First-principles data

When gold incorporated on the aluminum sublattice in luzonite Ga0.75Al0.25As in P-43m (ordered alloy) is calculated with r2SCAN meta-GGA (remark: this charge state isn't settled), the distance from the Au atom to its nearest neighbour, As (charge 0) is 2.50 Å and the displacement of the Au atom from the lattice site (charge 0) is 0.02 Å.